- tetragonal P4mm PbZr₀.₅Ti₀.₅O₃(001) ferroelectric capacitor with V(001) electrodes under short-circuit boundary conditions, 17 cation planes thick, ending in PbO, ordered alloy, bcc V strained to fit the film, single domain: r2SCAN+rVV10 (remark: not checked against measurements; the electrode is strained by up to 5.3%; an interface reacted) out-of-plane internal field E_int in the film (positive if parallel to the polarization) -1.1 MV/cm
- hexagonal La₂O₃(0001) hydroxylated to 10.0 OH/nm², reaction OH* + H2O2 → OOH* + H2O (surface group's replacement), 1.20 nm² slab cell: rev-vdW-DF2//r2SCAN+rVV10 (remark: not checked against measurements; the product isn't quite the equation's) ΔE_rxn from the separated reactants to the separated products -0.37 eV, ΔE_rxn from the separated reactants to the adsorbed products, prior to desorption -0.75 eV, desorption energy of the gas-phase product 0.38 eV
- amorphous InZnO_x (In/Zn = 1/2), Zn atom (bonded to 4 O; 3.91 Å from the defect) at an O vacancy (charge 0; the missing O was bonded to 4 Zn; nearest metals Zn at 1.4 Å, Zn at 1.6 Å, Zn at 1.7 Å, Zn at 2.3 Å and Zn at 3.1 Å): r²SCAN (remark: such values missed their lab check; a learned potential made the glass) zinc-67 quadrupolar coupling C_Q 16.4 MHz, η (EFG) 0.69
- adsorbate-free W(110), band of the C-H stretch of CH3 bonded to N (the higher in wavenumber of 2 such; 2 modes per cell) at the reacting site after the step SiMe3(NMe2) → SiMe3* + NMe2*, lateral cell size 1.1 nm²: r2SCAN+rVV10 (remark: not checked against measurements; the product may have lower forms) IR intensity per cell with the field normal to the surface 49 km/mol
- amorphous GaZnO_x (Ga/Zn = 5/1), Ga atom (bonded to 5 O; 3.36 Å from the defect) at an O vacancy (charge +2; the missing O was bonded to 3 Ga; nearest metals Ga at 1.7 Å, Ga at 2.4 Å, Ga at 2.7 Å, Ga at 2.9 Å and Ga at 3.2 Å): LAK on r2SCAN geometries (remark: such values missed their lab check; a learned potential made the glass) nuclear quadrupole coupling constant C_Q of ⁷¹Ga 21.6 MHz
- TaN in #225, cleavage along the (111) plane, fracture surfaces ending in Ta and N layers respectively, originally 1.27 Å apart: PBEsol on rescaled r2SCAN geometries (remark: not checked against measurements; in r2SCAN the structure is unstable, or nearly so, even before it's strained; the slab has begun to turn into another phase) rigid decohesion energy (sum over both surfaces, no relaxation) 6.29 J/m2
- wurtzite CdSe in #186, argon interstitial: r2SCAN+rVV10 QTAIM charge of the Ar atom with the defect in the 0 charge state -0.10 e
- gas-phase dissociative electron attachment e⁻ + PH(NEtMe)2 → P(NEtMe)2⁻ + H: B2GP-PLYP-D3(BJ)//ωB97X-D3(BJ) (remark: not checked against measurements) thermodynamic threshold energy at 0 K 2.64 eV
- amorphous Ga-Zn oxide (Ga:Zn = 1:5), O atom (neighbours Ga at 1.87 Å (which has 4 O), Zn at 1.91 Å (4 O), Zn at 2.02 Å (5 O); 2.56 Å from the defect) at an O vacancy with one H 2.5 Å away (charge -1; as H on metal; the missing O was bonded to 1 Ga and 3 Zn; the metals nearest to the vacant site are Ga at 1.6 Å, Zn at 1.6 Å, Zn at 1.7 Å, Zn at 2.5 Å and Ga at 3.2 Å): HSE06 ΔSCF on r2SCAN geometries (remark: not checked against measurements; a learned potential made the glass; metals trap two of the electrons, and in HSE06 such forms are almost never as stable as charge +1; without the cell's charged background, about 0.2 eV higher per unit of positive charge) ΔBE(O 1s) relative to the O mean in the defect-free film -1.21 eV
- baddeleyite-type HfO₂, titanium–vacancy complex (Ti(Hf)–V(O)), O site, CN = 4 (Hf), d_avg = 2.20 Å, M = 1 μB (q = -1), 2 μB (q = -2): r²SCAN (remark: from an extrapolated curve; such barriers missed their lab check, and real ones can be far lower) Eb (Marcus), electron capture, q = -1 0.06 eV
- amorphous InGaO_x (In/Ga = 1/2), In atom (bonded to 6 O; 3.86 Å from the defect) at an O vacancy (charge +2; the missing O was bonded to 1 In and 2 Ga; nearest metals In at 2.1 Å, Ga at 2.2 Å, Ga at 2.4 Å, Ga at 3.0 Å and Ga at 3.7 Å): r²SCAN (remark: such values missed their lab check, which had only other elements; a learned potential made the glass; includes a lasting rearrangement of the glass) quadrupole coupling constant C_Q of ¹¹⁵In -155 MHz, η (EFG) 0.50
- Sb-substituted Zn₂SnO₄ (P₄₁₂₂) (3.12% Zn-site substitution, [Sb] = 7.7×10²⁰ cm⁻³), uncharged dopants in a regular array, each next to 4 oxygen atoms, r2SCAN lattice as before doping, point symmetry 2 at the dopant, SOC ignored: TASK on r2SCAN geometries (remark: the same calculation in HSE06 missed its lab check) Burstein–Moss shift of the undoped host at the same electron concentration in the rigid-band approximation 0.881 eV, optical mass m_opt of the unperturbed host bands filled to the same electron concentration 0.416 m0, unscreened plasma energy of the undoped host in the rigid-band approximation at the same electron concentration 1.60 eV
- InGaZnO4 in P2/m, Ga on Zn's site next to a vacancy of Zn, with its cations ordered, net spin 1 μB at charge +2 and 0 μB at charge +1: r2SCAN + one-dimensional multiphonon theory with HSE06 coupling (remark: one charge is never the lowest (negative U); from an extrapolated curve; depends on where the coupling is taken; such values missed their lab check badly, and real capture can be far faster) direct multiphonon hole capture cross-section at room temperature, charge state +1 2.3e-22 cm²
- cluster of 2 W atoms on the clean β-Si₃N₄(0001) surface, most stable configuration found, no reaction with the surface: rev-vdW-DF2 (remark: the same calculation in r2SCAN+rVV10 missed its lab check; an atom lies within the surface; the intact adatom is only metastable; rests on an intact structure that is metastable against reacting with the surface; the surface is metastable, as it has a lower form) average adatom–adatom binding energy per atom of the cluster, isolated-adatom reference (positive = attractive) 0.23 eV, energy to remove one atom from the cluster as an isolated adatom 0.46 eV
- SiO₂(101) (α-cristobalite, 4.9 Cl nm⁻²), O atom (in O3; bonded to O, and to Cl of the surface) of reacted O3 (turned into ClO3 (with Cl from the slab, on Si)), at a coverage of 0.61/nm²: r2SCAN on r2SCAN+rVV10 geometries (remark: other products may be lower; less sure, as electrons probably drifted into a level that the hole pulls down) Bader atomic charge q(O) in the core-hole final state, hole charge counted -0.06 e, adsorbate's uptake of Bader electrons in response to core ionisation (overstates the charge transfer) 0.58
- aqueous reaction with reactants SiF(SiH₃)₃ and HOCl and products HCl and SiF(SiH₃)₂(OSiH₃), in pure water, 1 M undissociated molecules, continuum solvation only: PBE0-D3(BJ)/SMD//B3LYP-D4 (remark: checked against only a few measurements) Gibbs free energy of reaction at 25 °C -406.9 kJ/mol